## hydroxylated α-Al2O3(0001), with 5.1 terminal OH and 5.1 bridging OH per nm², Cl atom (no bond to the surface; accepting 3 H bonds from O) of reacted HCl (split into Cl (with no bond to the surface) and H (on O)), coverage 0.73 per nm²
HSE06 ΔSCF on r²SCAN+rVV10 geometries results
remark: not checked against measurements; other products may be lower
core-level Cl 2p3/2 binding-energy shift (relative to Cl bonded to H in gaseous HCl): -3.05 eV

## hydroxyl-terminated hexagonal La₂O₃(0001) with a surface OH density of 10.0 nm⁻², Cl atom (bonded to Hf; accepting an H bond from O) of intact adsorbed HfCl4, 0.83 nm⁻² coverage
r²SCAN ΔSCF on r²SCAN+rVV10 geometries results
remark: not checked against measurements; one of several forms of this termination; the surface is metastable, as it has a lower form; a bond of the surface opens; a little less sure, as it converged slowly
core-level Cl 2p3/2 binding-energy shift (relative to Cl bonded to Hf in gaseous HfCl4): -3.85 eV
final-state (screening) part of the Cl 2p3/2 shift (relative to Cl bonded to Hf in gaseous HfCl4): -1.06 eV

## pristine tungsten (110) substrate, Cl atom (bonded to Ti, and to W of the surface; one of 4 alike) of intact adsorbed TiCl4, 0.88 nm⁻² coverage
PBEsol ΔSCF on r²SCAN+rVV10 geometries results
remark: not checked against measurements; at best metastable, as a reacted form is lower
core-level Cl 2p3/2 binding-energy shift (relative to Cl bonded to Ti in gaseous TiCl4, after adding the adsorbate-free surface's work function): -2.25 eV

## clean NiSi(010) surface (indexed in Pnma with b as the shortest axis), Cl atom (bonded to W) of intact adsorbed WCl5, 0.89 nm⁻² coverage
r²SCAN ΔSCF on r²SCAN+rVV10 geometries results
remark: not checked against measurements; the thin slab distorts; the surface is metastable, as it has a lower form; at best metastable, as a reacted form is lower; a charge-transfer final state, so the main line may lie higher
core-level Cl 2p3/2 binding-energy shift (relative to Cl bonded to H in gaseous HCl, after adding the adsorbate-free surface's work function): -4.86 eV
final-state (screening) part of the Cl 2p3/2 shift (relative to Cl bonded to H in gaseous HCl, after adding the adsorbate-free surface's work function): -3.83 eV

## bare monoclinic ZrO2(-111), Cl atom (in Cl3Si; bonded to Si, and to Zr of the surface; Cl-Si 2.26 Å, Cl-surface Zr 2.66 Å) of the adsorbed product of the step SiCl3* → SiCl2* + Cl* (earlier: Si2Cl6 dissociates at its bond to SiCl3; SiCl3 = trichlorosilyl), coverage 0.75 per nm²
HSE06 ΔSCF on r²SCAN+rVV10 geometries results
remark: not checked against measurements; the product may have lower forms
core-level Cl 2p3/2 binding-energy shift (relative to Cl bonded to Si in gaseous Si2Cl6): -2.35 eV

## fluorinated rutile SnO₂(110) surface (4.7 terminal F/nm², 4.7 bridging F/nm²), Cl atom (in Cl2MoO2; bonded to Mo; one of 2 alike) of reacted MoO2Cl2 (turned into Cl2FMoO2 (with F from the slab, on F and Sn)), 0.78 nm⁻² coverage
r²SCAN ΔSCF on r²SCAN+rVV10 geometries results
remark: not checked against measurements; other products may be lower
core-level Cl 2p3/2 binding-energy shift (relative to Cl bonded to Mo in gaseous MoO2Cl2): -1.90 eV
initial-state part of the Cl 2p3/2 shift (relative to Cl bonded to Mo in gaseous MoO2Cl2): -0.59 eV
final-state (screening) part of the Cl 2p3/2 shift (relative to Cl bonded to Mo in gaseous MoO2Cl2): -1.31 eV

## clean (101)-oriented anatase-type TiO₂ surface, Cl atom (bonded to Si, and to Ti of the surface; one of 2 alike) of intact adsorbed SiH2Cl2, 0.86 nm⁻² coverage
PBEsol ΔSCF on r²SCAN+rVV10 geometries results
remark: not checked against measurements; at best metastable, as a reacted form is lower
core-level Cl 2p3/2 binding-energy shift (relative to Cl bonded to Si in gaseous SiH2Cl2): -0.52 eV

## Mo(110), with half a layer of O in threefold hollows (2×1), Cl atom (bonded to 3 Mo of the surface) of reacted ClF3 (split into Cl (on Mo) and 3 × F (on Mo)), coverage 0.89 per nm²
PBEsol ΔSCF on r²SCAN+rVV10 geometries results
remark: not checked against measurements; other products may be lower
core-level Cl 2p3/2 binding-energy shift (relative to Cl bonded to 3 F in gaseous ClF3, after adding the adsorbate-free surface's work function): -8.59 eV

## pristine silver (111) substrate, Cl atom (bonded to 3 Ag of the surface) of the adsorbed product of the step MoO2Cl2 → MoO2Cl* + Cl*, 0.87 nm⁻² coverage
r²SCAN ΔSCF on r²SCAN+rVV10 geometries results
remark: not checked against measurements; the product may have lower forms
core-level Cl 2p3/2 binding-energy shift (relative to Cl bonded to Mo in gaseous MoO2Cl2, after adding the adsorbate-free surface's work function): -4.47 eV
initial-state part of the Cl 2p3/2 shift (relative to Cl bonded to Mo in gaseous MoO2Cl2, after adding the adsorbate-free surface's work function): -1.64 eV
final-state (screening) part of the Cl 2p3/2 shift (relative to Cl bonded to Mo in gaseous MoO2Cl2, after adding the adsorbate-free surface's work function): -2.83 eV

## clean (001) face of TiSi₂ in the C54 structure, Cl atom (bonded to Ti of the surface; Cl-surface Ti 2.31 Å; one of 2 alike) of reacted GeCl4 (split into Ge (on Si) and 4 × Cl (on Ti)), 0.64 nm⁻² coverage
PBEsol ΔSCF on r²SCAN+rVV10 geometries results
remark: not checked against measurements; the thin slab distorts; the surface is metastable, as it has a lower form; other products may be lower
core-level Cl 2p3/2 binding-energy shift (relative to Cl bonded to Ge in gaseous GeCl4, after adding the adsorbate-free surface's work function): -4.30 eV

## pristine CoSi₂(111) terminated by a complete Si–Co–Si triple layer, Cl atom (bonded to Si of the surface) of reacted TaCl5 (split into Cl3Ta (on Co and Si), Cl (on Si) and Cl (on Co and Si)), 0.91 nm⁻² coverage
PBEsol ΔSCF on r²SCAN+rVV10 geometries results
remark: not checked against measurements; other products may be lower
core-level Cl 2p3/2 binding-energy shift (relative to Cl bonded to Ta in gaseous TaCl5, a mean over 5 such atoms, after adding the adsorbate-free surface's work function): -2.33 eV

## AlN(0001) with 3/4 ML of F (1 ML = one per top-layer Al atom), Cl atom (bonded to Al, and to Al of the surface) of intact adsorbed AlMe2Cl, 1.00 nm⁻² coverage
PBEsol ΔSCF on r²SCAN+rVV10 geometries results
remark: not checked against measurements; the slab has an unscreened polarization field; at best metastable, as a reacted form is lower; a bond of the surface opens
core-level Cl 2p3/2 binding-energy shift (relative to Cl bonded to Al in gaseous AlMe2Cl): 0.80 eV

## 0.25 ML O(fcc)/Ir(111)-(2×2), Cl atom (in ClSn; bonded to Sn) of reacted SnCl4 (split into ClSn (on Ir) and 3 × Cl (on Ir)), 0.98 nm⁻² coverage
r²SCAN ΔSCF on r²SCAN+rVV10 geometries results
remark: not checked against measurements; other products may be lower
core-level Cl 2p3/2 binding-energy shift (relative to Cl bonded to Sn in gaseous SnCl4, after adding the adsorbate-free surface's work function): -2.82 eV
initial-state part of the Cl 2p3/2 shift (relative to Cl bonded to Sn in gaseous SnCl4, after adding the adsorbate-free surface's work function): -0.27 eV
final-state (screening) part of the Cl 2p3/2 shift (relative to Cl bonded to Sn in gaseous SnCl4, after adding the adsorbate-free surface's work function): -2.55 eV

## clean c-TaN(100) with a distorted structure, Cl atom (bonded to 2 Ta of the surface) of reacted SiCl2 (split into ClSi (on N and Ta) and Cl (on Ta)), 0.65 nm⁻² coverage
RPBE ΔSCF on r²SCAN+rVV10 geometries results
remark: not checked against measurements; the thin slab distorts; the surface is metastable, as it has a lower form; includes a rearrangement of the slab; the slab is probably too thin, so it may be 0.4 eV off; other products may be lower
core-level Cl 2p3/2 binding-energy shift (relative to Cl bonded to Si in gaseous SiCl2, after adding the adsorbate-free surface's work function): -3.76 eV

## α-cristobalite SiO₂(101) slab with single (Q3) silanols at a coverage of 4.9 nm⁻², Cl atom (in Cl2Hf; bonded to Hf; accepting an H bond from O; one of 2 alike) of the adsorbed product of the step O-HfCl3* + H → O-HfCl2* + HCl (earlier: HfCl4 binds at O-H and loses Cl as HCl), 0.61 nm⁻² coverage
PBEsol ΔSCF on r²SCAN+rVV10 geometries results
remark: not checked against measurements; the product may have lower forms
core-level Cl 2p3/2 binding-energy shift (relative to Cl bonded to Hf in gaseous HfCl4): -1.74 eV

## amorphous HfO₂ with a surface OH density of 6.7 nm⁻², Cl atom (bonded to Si; accepting an H bond from O) of intact adsorbed SiMeCl3, 0.84 nm⁻² coverage
PBEsol ΔSCF on r²SCAN+rVV10 geometries results
remark: not checked against measurements; one small patch, and a learned potential made the glass; at best metastable, as a reacted form is lower; a bond of the surface opens
core-level Cl 2p3/2 binding-energy shift (relative to Cl bonded to Si in gaseous SiMeCl3): -1.97 eV